{"compound": "C", "space_group": "Fd-3m", "system": "Frank partial of vacancy type, Burgers vector 1/3⟨111⟩, line along ⟨110⟩, fault plane (111), lowest core structure found, dipole array with cores 11 Å apart", "method": "r2SCAN", "remark": "not checked against measurements", "d_min(C-C) at the core [angstrom]": 1.44, "longest C–C bond length in the core [angstrom]": 1.82}